Calculated properties

r2SCAN+rVV10 gives the (110) surface of Mg2CdSe3 (Cmc2_1) a surface energy of 0.53 J/m2.